Within RPBE on rescaled r²SCAN geometries, a free-standing 0.91 nm thick (110) film of WSi2 [I4/mmm] (4 atomic layers) is found to have a Fermi-level DOS per atom of 0.508 states/(eV atom).
Randomly distributed substitutional B on Si sites in CoSi$_{2}$ (cobalt disilicide) [Fm$\bar{3}$m] (12.1 defects per 100 lattice sites, i.e. 18% of the Si sublattice) was studied in r²SCAN on PBEsol geometries (remark: many defects may have changed form on relaxing), where its Fermi-level DOS per atom equals 0.29 states/(eV atom).
H atoms dispersed at random in the lattice interstices of Ru (ruthenium) [P6$_{3}$/mmc] (6.2 defects per 100 lattice sites) was studied in LDA on PBEsol geometries, where its Fermi-level DOS per atom equals 0.85 states/(eV atom).
Within DFT (r2SCAN), an unsupported Ø 2.11 nm nanowire with [111] axial orientation, made of Mo (molybdenum) [Im$\bar{3}$m] (61 atoms in one repeat length) is found to have a Fermi-level DOS per atom of 0.699 states/(eV atom).
Within RPBE on rescaled r²SCAN geometries, an unsupported Ø 0.57 nm nanowire with [100] axial orientation, made of Ag (silver) [Fm$\bar{3}$m] (6 atoms in one repeat length) is found to have a Fermi-level DOS per atom of 0.270 states/(eV atom).
A free-standing (001) slab, 0.84 nm thick, of NiSi (nickel monosilicide) [Pnma] (12 atomic layers thick, terminated on each side by Si 0.59 Å above the next Ni plane before relaxation, ordered top-side N adsorption at 5.9×10¹⁴ atoms/cm²) was studied in RPBE on rescaled r²SCAN geometries, where its density of states at the Fermi energy per conductor atom equals 0.506 states/(eV atom).
Within PBEsol + non-self-consistent spin-orbit coupling on rescaled r²SCAN geometries, a free-standing (110) slab, 1.35 nm thick, of W (tungsten) [Im$\bar{3}$m] (6-layer slab) is found to have a Fermi-level DOS per atom of 0.587 states/(eV atom).
Within RPBE on rescaled r²SCAN geometries, an unsupported Ø 0.73 nm nanowire with [10$\bar{1}$0] axial orientation, made of TaN (tantalum nitride) [P$\bar{6}$m2] (20 atoms per unit cell, composition Ta$_{10}$N$_{10}$) is found to have a broadened density of states at the Fermi level (E$_{F}$ in the band gap) of 0.136 states/(eV atom).